Calculated properties

* O-doped Ge (Fd-3m, 3.12 at.% substitutional O, 1.4×10²¹ cm⁻³), periodic array of neutral dopants, at the undoped r2SCAN lattice, site symmetry mm2: r2SCAN meta-GGA (remark: not checked against measurements; the host is distorted throughout the cell; another form is close in energy, and other methods may prefer it) mean O nearest-neighbour bond length 2.405 Å, shortest bond length around O 1.851 Å, length of the longest bond between oxygen and its nearest neighbours 2.958 Å, O off-center displacement 0.99 Å, mean undoped-host bond length at the substitution site 2.458 Å, calculated energy gap change attributable purely to doping-induced lattice strain 0.063 eV